First-principles data

BaCr2S3 (Cmcm) by r2SCAN -> Ba 5d PDOS at EF (states/eV/Ba atom) 0.030, Cr 3d PDOS at EF (states/eV/Cr atom) 0.43, S 3p PDOS at EF (states/eV/S atom) 0.11